{"formula": "ordered Ta₁.₅Nb₀.₅CrC₃", "sg": "#25", "xc": "LDA", "remark": "doubtful: it includes the strain energy of another functional's geometry", "alloy formation enthalpy from the Pmmm parent compounds Ta₅NbC₆ and Cr₅NbC₆ [meV/atom]": 47.25}